formula & system & functional & remark & result \\
\hline
a-Al2O3 (7.2 OH/nm²) & reaction C5H7O2* + H2O → Hacac + OH* at a full inhibitor layer of acetylacetone (enol) (bound by Hacac + OH* → C5H7O2* + H2O; 3.6 per nm²), 1.11 nm² cell & rev-vdW-DF2//r²SCAN+rVV10 & r2SCAN+rVV10 missed its lab check on layers' densities and losses; one patch of a glass that a learned potential made; the slab has a lower form; the top comes before the co-reactant splits & activation barrier (from the adsorbed state) 1.33 eV; transition-state energy (relative to the separated reactants) 0.53 eV \\
hydroxylated (-111) surface of monoclinic HfO2 with terminal and bridging OH coverages of 2.3 and 2.3 nm⁻², respectively & reaction O-H* + Ru(EtCp)2 → O-Ru(EtCp)* + EtCpH (Ru(EtCp)2 = bis(ethylcyclopentadienyl)ruthenium) at a full inhibitor layer of (dimethylamino)trimethylsilane (bound by SiMe3(NMe2) + H* → SiC3H9* + C2H7N; 3.1 per nm²), less one molecule per cell,, 1.31 nm² cell & rev-vdW-DF2//r²SCAN+rVV10 & not checked against measurements; the reference layer relaxed to a lower form & transition-state energy (relative to the separated reactants) 1.82 eV; activation barrier (from the adsorbed state) 2.25 eV; shift of the transition-state energy by the inhibitor (inhibited less uninhibited surface, each at its best site) 0.70 eV; reaction energy (from the separated reactants to the adsorbed products) 1.84 eV; reaction energy (from the separated reactants to the separated products) 2.17 eV \\
clean (111) facet of Cu & reaction CoCp(CO)2 → Co(C5H5)(CO)* + CO* (CoCp(CO)2 = dicarbonyl(cyclopentadienyl)cobalt) at a full inhibitor layer of acetylacetone (enol) (bound by Hacac → C5H7O2* + ½ H2; 2.7 per nm²), less one molecule per cell,, 1.48 nm² cell & r²SCAN+rVV10 & an unconfirmed saddle; the inhibitors move aside, over an unknown barrier & reacting Co-C distance at the transition state 2.39 Å; reacting Co-Cu distance at the transition state 2.51 Å; reacting C-Cu distance at the transition state 1.95 Å \\
OH-covered wurtzite CoO(0001) (5.7 bridging OH/nm²) as a model for the native oxide on Co & reaction C3H9OSi* + H2O → C3H10OSi + OH* at a full inhibitor layer of (dimethylamino)trimethylsilane (bound by SiMe3(NMe2) + H* → SiC3H9* + C2H7N; 2.8 per nm²), 1.40 nm² cell, gas at 10 Pa & transition-state theory on rev-vdW-DF2//r²SCAN+rVV10 & r2SCAN+rVV10 missed its lab check on layers' densities and losses; a higher saddle may lie on the way; includes a rearrangement of the surface; the saddle may be that of another motion; the top comes before the co-reactant splits; this method nearly closes the oxide's gap & Arrhenius activation energy of the reaction from the adsorbed state (250 °C) 0.77 eV; log10 of the rate constant of the reaction from the adsorbed state in s⁻¹ (250 °C) 5.4 \\
bare Ru(0001) & reaction [C5H14NSi]* + Ru(acac)3 → acac* + [C5H14NSi]Ru(acac)2* (Ru(acac)3 = tris(acetylacetonato)ruthenium) at a full inhibitor layer of (dimethylamino)trimethylsilane (bound by SiMe3(NMe2) → SiC5H14N* + ½ H2; 1.9 per nm²), 1.57 nm² cell, gas at 10 Pa & transition-state theory on rev-vdW-DF2//r²SCAN+rVV10 & not checked against measurements; from a constrained structure, not a true saddle; with estimated vibrations & log10 of the rate constant of the reaction from the adsorbed state in s⁻¹ (250 °C) -27.9 \\
bare (100) face of TiN & reaction [C2H5S]* + MoCl5 → Cl* + [C2H5S]MoCl4* at a full inhibitor layer of diethyl sulfide (bound by Et2S → C2H5S* + C2H5*; 2.2 per nm²), 1.78 nm² cell, gas at 10 Pa & transition-state theory on optB88-vdW//r²SCAN+rVV10 & not checked against measurements; from a constrained structure, not a true saddle; in the adsorbed product the ligand only bridges to the surface; no saddle was found; other bonds change too; the product can fall back, so it assumes a further step that takes 1 s; the separated products may be too high; with estimated vibrations & log10 of the net rate per site in s⁻¹, ignoring competing reactions (250 °C) -1.1; log10 of the net rate per site in s⁻¹, ignoring competing reactions (400 °C) -0.9; log10 of the net rate per site in s⁻¹, ignoring competing reactions (550 °C) -0.7 \\
clean (110) facet of W & reaction Mo(NMe2)4 → C8H23MoN4* + H* (by C-H scission; Mo(NMe2)4 = tetrakis(dimethylamido)molybdenum) at a full inhibitor layer of aniline (bound by aniline → C6H6N* + ½ H2; 2.7 per nm²), 1.48 nm² cell, gas at 10 Pa & transition-state theory on optB88-vdW//r²SCAN+rVV10 & not checked against measurements; assumes that the H is carried off; the inhibitors move aside, over an unknown barrier; with estimated vibrations & log10 of the net rate per site in s⁻¹, ignoring competing reactions (150 °C) -6.7; log10 of the net rate per site in s⁻¹, ignoring competing reactions (250 °C) -6.6; log10 of the net rate per site in s⁻¹, ignoring competing reactions (350 °C) -6.5 \\
a-SiO2 (4.1 OH/nm²) & reaction [C6H5O3P]H* + Ru(EtCp)2 → [C6H5O3P]Ru(EtCp)* + EtCpH (Ru(EtCp)2 = bis(ethylcyclopentadienyl)ruthenium) at a full inhibitor layer of phenylphosphonic acid (bound by PhPO3H2 + OH* → PC6H6O3* + H2O; 3.4 per nm²), 1.45 nm² cell, gas at 10 Pa & transition-state theory on optB88-vdW//r²SCAN+rVV10 & not checked against measurements; from a constrained structure, not a true saddle; one patch of a glass that a learned potential made; the slab has a lower form; with estimated vibrations & Arrhenius activation energy of the reaction from the adsorbed state (250 °C) 2.12 eV; log10 of the rate constant of the reaction from the adsorbed state in s⁻¹ (250 °C) -9.3; log10 of the reverse rate constant in s⁻¹ (250 °C) 1.8; log10 of the reaction probability per collision (250 °C) -20.2 \\
amorphous MoO3 with 4.1 OH per nm² (a model of molybdenum's native oxide) & bis(ethylcyclopentadienyl)ruthenium adsorbed on a full inhibitor layer of aniline (bound by aniline + OH* → C6H6N* + H2O; 2.7 per nm²), 1.46 nm² cell & HSE06-D3(BJ)//r²SCAN+rVV10 & not checked against measurements; one patch of a glass that a learned potential made & molecular adsorption energy (negative if bound) -1.04 eV \\
hydroxylated wurtzite ZnO(0001) (5.6 bridging OH/nm²) & reaction C4H9S* → C4H8 + SH* at a full inhibitor layer of butanethiol (bound by BuSH + OH* → C4H9S* + H2O; 5.5 per nm²), 1.44 nm² cell & ωB97M-V//r²SCAN+rVV10 & r2SCAN+rVV10 missed its lab check on layers' densities and losses; the polar slab has an unscreened field & activation barrier 3.04 eV; reaction energy (to the adsorbed products) 0.93 eV; reaction energy (to the separated products) 1.44 eV; desorption energy of the gaseous product 0.51 eV \\
disordered RuO2 layer on Ru(0001), with 3.8 OH per nm² (a model of ruthenium's native oxide) & reaction [C5H7O2]* + MoCl5 → Cl* + [C5H7O2]MoCl4* at a full inhibitor layer of acetylacetone (enol) (bound by Hacac + OH* → C5H7O2* + H2O; 2.5 per nm²), 1.57 nm² cell, gas at 10 Pa & transition-state theory on rev-vdW-DF2//r²SCAN+rVV10 & not checked against measurements; from a constrained structure, not a true saddle; its electronic state is in doubt; one patch of a glass that a learned potential made; the top may be a constrained point on the way into the layer; with estimated vibrations & log10 of the rate constant of the reaction from the adsorbed state in s⁻¹ (400 °C) -3.2 \\
amorphous Si3N4 with 4.3 NH2 and 4.3 NH per nm² & reaction N-H* + HfCl4 → N-HfCl3* + HCl at a full inhibitor layer of (3-aminopropyl)triethoxysilane (bound by APTES → SiC9H22NO3* + H*; 1.7 per nm²), less one molecule per cell,, 1.16 nm² cell, gas at 10 Pa & transition-state theory on HSE06-D3(BJ)//r²SCAN+rVV10 & not checked against measurements; an unconfirmed saddle; its edge-sharing tetrahedra may be unusually reactive; one patch of a glass that a learned potential made; the separated products may be too high; the slab has a lower form; with estimated vibrations & log10 of the net rate per site in s⁻¹, ignoring competing reactions (150 °C) 0.1; log10 of the net rate per site in s⁻¹, ignoring competing reactions (250 °C) 3.2; log10 of the net rate per site in s⁻¹, ignoring competing reactions (350 °C) 4.1 \\
Si(100)-(2×1), with one NH2 and one H on each dimer, and every NH2 on the same side of the row versus amorphous SiO2 with 4.1 OH per nm² & initial uptake of HfCl4 with no inhibitor, precursor at 10 Pa & transition-state theory on rev-vdW-DF2//r²SCAN+rVV10 (no better than guessing on published processes) & this method missed its lab check on sticking probabilities; first steps on ideal surfaces, not a film's selectivity; one patch of a glass that a learned potential made; the slab has a lower form; this approach missed its lab check on selectivity; uptake on nitrided Si is rough & log10 of the uptake rate on nitrided Si over that on SiO2 (250 °C) -1.8; log10 of the uptake rate on nitrided Si over that on SiO2 (350 °C) -1.4 \\
clean (110) facet of Mo & reaction Si(OH)(OtBu)3 → Si(OH)(OtBu)2* + OtBu* (Si(OH)(OtBu)3 = tris(tert-butoxy)(hydroxy)silane) at a full inhibitor layer of aniline (bound by aniline → C6H6N* + ½ H2; 2.6 per nm²), 1.54 nm² cell & rev-vdW-DF2//r²SCAN+rVV10 & not checked against measurements; from a constrained structure, not a true saddle & transition-state energy (relative to the separated reactants) 4.20 eV; activation barrier (from the adsorbed state) 5.04 eV; shift of the transition-state energy by the inhibitor (inhibited less uninhibited surface, each at its best site) 5.61 eV \\
bare tetragonal W2N(001), of the β-Mo2N type & HfCl4 adsorbed on a full inhibitor layer of (dimethylamino)trimethylsilane (bound by SiMe3(NMe2) → SiC5H14N* + ½ H2; 2.0 per nm²), 1.46 nm² cell & transition-state theory on r²SCAN+rVV10 & not checked against measurements; its electronic state is in doubt; the slab has a lower form; with estimated vibrations & log10 of the prefactor of molecular desorption in s⁻¹ (250 °C) 18.6 \\
2×1-reconstructed Si(100) with both atoms of each dimer terminated by one Cl apiece & reaction MoOCl4 → MoOCl4 (which only trades Cl with the surface, and is left with no bond to it), 1.18 nm² cell & optB88-vdW//r²SCAN+rVV10 & not checked against measurements; a product has no bond to the surface, and might desorb & reaction energy (from the separated reactants to the adsorbed products) -0.40 eV \\
uncovered cubic TaN(100) in a distorted form & reaction [C5H14NSi]* + HfCl4 → Cl* + [C5H14NSi]HfCl3* at a full inhibitor layer of (dimethylamino)trimethylsilane (bound by SiMe3(NMe2) → SiC5H14N* + ½ H2; 1.9 per nm²), 1.54 nm² cell & r²SCAN+rVV10 & not checked against measurements; from a constrained structure, not a true saddle; its electronic state is in doubt; other bonds change too; the ideal slab's distortion is peculiar to this cell; the true top may be higher & transition-state energy (relative to the separated reactants) 1.57 eV; activation barrier (from the adsorbed state) 4.35 eV \\